Calculated properties

[our DFT code (r²SCAN)] GaSe doped to 10^17.45 cm⁻³ with magnesium and grown at 750 °C with the anion chemical potential a fraction 1 of the way from the anion-poor to the anion-rich limit: log₁₀(p/cm⁻³) = 16.95, log10 of the solid solubility limit in atoms/cm³ = 16.40, chemical-potential supersaturation = 0.289 eV
[VASP (PBEsol with hybrid band edges)] arsenic-doped CdTe (10^17.5 cm⁻³) codoped with chlorine (10^17 cm⁻³) and grown at T = 850 °C with anion share 0.3: log₁₀(p/cm⁻³) = 17.08, acceptor transition level relative to the VBM = 0.0729 eV, log10 of the compensating charge density in cm⁻³ = 17.13, chemical-potential supersaturation = -0.487 eV
[our DFT code (r²SCAN)] SnO doped to 10^19.6 cm⁻³ with sodium and grown at 700 °C with the anion chemical potential a fraction 1 of the way from the anion-poor to the anion-rich limit: log₁₀(p/cm⁻³) = 19.62, log10 of the compensating charge density in cm⁻³ = 14.07, chemical-potential supersaturation = -0.176 eV
[our DFT code (r²SCAN)] CdTe, doped with 10^16.9 cm⁻³ Li, grown at 650 °C with anion share 1: log₁₀(p/cm⁻³) = 18.20, acceptor transition level relative to the VBM = 0.0498 eV, log10 of the compensating charge density in cm⁻³ = 14.03, chemical-potential supersaturation = -0.955 eV
[VASP (PBEsol)] 4H-SiC, doped with 10^20.7 cm⁻³ Al, grown at 2200 °C with anion share 1 and 10^−1 bar of hydrogen, annealed at 1200 °C (remark: hydrogen from H2 or its compound with the anion, whichever gives it the lower chemical potential): log₁₀(p/cm⁻³) = 20.70, log10 of the compensating charge density in cm⁻³ = 17.66, log10 of the solid solubility limit in atoms/cm³ = 20.70, chemical-potential supersaturation = -0.00407 eV
[VASP (PBEsol)] WS₂ doped to 10^20.7 cm⁻³ with niobium and grown at 1100 °C with the anion chemical potential a fraction 0.7 of the way from the anion-poor to the anion-rich limit: log₁₀(p/cm⁻³) = 20.70, chemical-potential supersaturation = -0.139 eV
[our DFT code (r²SCAN)] thallium-doped SnS containing 10 mol% SnSe, with a dopant concentration of 10^18.55 cm⁻³, after growth in 10^−1.5 bar of hydrogen at 400 °C and anion share 1 followed by annealing at 400 °C (remark: hydrogen from H2 or its compound with the anion, whichever gives it the lower chemical potential): log₁₀(p/cm⁻³) = 19.79, log10 of the compensating charge density in cm⁻³ = 12.64, log10 of the solid solubility limit in atoms/cm³ = 20.21, chemical-potential supersaturation = -0.316 eV
[VASP (PBEsol with hybrid band edges)] GaSb grown in a hydrogen ambient (10^−3 bar, 700 °C, anion share 0.6) with Zn at a doping level of 10^18.2 cm⁻³ and given a post-growth anneal at 350 °C: log₁₀(p/cm⁻³) = 18.55, log10 of the compensating charge density in cm⁻³ = 15.41, log10 of the solid solubility limit in atoms/cm³ = 20.36, chemical-potential supersaturation = -0.866 eV
[our DFT code (r²SCAN)] SnSe doped to 10^18.63 cm⁻³ with sodium and grown at 300 °C with the anion chemical potential a fraction 1 of the way from the anion-poor to the anion-rich limit: log₁₀(p/cm⁻³) = 19.39, chemical-potential supersaturation = -0.235 eV
[VASP (PBEsol with hybrid band edges)] CuI doped to 10^20.7 cm⁻³ with lithium and grown at 300 °C with the anion chemical potential a fraction 1 of the way from the anion-poor to the anion-rich limit: log₁₀(p/cm⁻³) = 19.37, log10 of the compensating charge density in cm⁻³ = 17.45, log10 of the solid solubility limit in atoms/cm³ = 21.36, chemical-potential supersaturation = -0.0755 eV
[VASP (PBEsol with hybrid band edges)] GaAs doped to 10^20.4 cm⁻³ with zinc and grown at 700 °C with the anion chemical potential a fraction 1 of the way from the anion-poor to the anion-rich limit: log₁₀(p/cm⁻³) = 20.06, acceptor transition level relative to the VBM = 0.0223 eV, log10 of the solid solubility limit in atoms/cm³ = 19.75, chemical-potential supersaturation = 0.222 eV
[VASP (PBEsol with hybrid band edges)] Ge:Ga (N_Ga = 10^19.6 cm⁻³, T_growth = 720 °C): log₁₀(p/cm⁻³) = 19.60, acceptor transition level relative to the VBM = 0.00817 eV, chemical-potential supersaturation = -0.502 eV
[VASP (PBEsol with hybrid band edges)] solid solution of 13 mol% CuBr in CuI, Li-doped at a level of 10^15 cm⁻³, after growth at 350 °C with anion share 0.66: log₁₀(p/cm⁻³) = 18.82, acceptor transition level relative to the VBM = 0.161 eV
[our DFT code (r²SCAN)] WSe₂ doped to 10^20.7 cm⁻³ with niobium and grown at 650 °C with the anion chemical potential a fraction 0.3 of the way from the anion-poor to the anion-rich limit: log₁₀(p/cm⁻³) = 20.70, acceptor transition level relative to the VBM = 0.0823 eV, chemical-potential supersaturation = -0.0148 eV
[VASP (PBEsol with hybrid band edges)] GaSb grown in a hydrogen ambient (10^−0.5 bar, 700 °C, anion share 0.65) with Be at a doping level of 10^20.28 cm⁻³ and given a post-growth anneal at 550 °C: log₁₀(p/cm⁻³) = 20.28, log10 of the compensating charge density in cm⁻³ = 17.71, log10 of the solid solubility limit in atoms/cm³ = 19.97, chemical-potential supersaturation = 0.172 eV
[VASP (PBEsol with hybrid band edges)] CuGaSe₂:Be ([Be] = 10^19 cm⁻³, growth temperature 490 °C, anion share 1, Cu share 1): log₁₀(p/cm⁻³) = 17.23, acceptor transition level relative to the VBM = 0.0578 eV, chemical-potential supersaturation = -0.177 eV